Computed values

Task: estimate the SCAN+rVV10 result for a neutral Cs vacancy (9-fold site) in Cs3SnPSe7 [P-1] (24-atom cell).
Answer: net spin moment of the cell 1 μB and largest spin moment on one atom 0.306 μB

Task: estimate the AM05 result for the $\mathrm{V_{Nb}}^{0}$ defect in KAl$_{2}$NbO$_{6}$ [No. 15] (periodic cell with 40 atoms).
Answer: net spin moment of the cell 5 μB and largest spin moment on one atom 0.846 μB

Task: estimate the PBEsol result for Pb substituting for Na (site 1 of 2) in Na2NiGaF7 [Imma] (1 in 8) (remark: not the ground state).
Answer: net spin moment of the cell 7 μB and largest spin moment on one atom 1.519 μB

Q: What does r2SCAN+rVV10 give for the $\mathrm{Ni_{i}}^{0}$ defect in Cu$_{2}$NiSiO$_{5}$ [No. 12] (periodic cell with 36 atoms) (remark: doubtful: the run may have ended in a false, metastable or unconverged electronic or spin state)?
A: The net spin moment of the cell is 14 μB.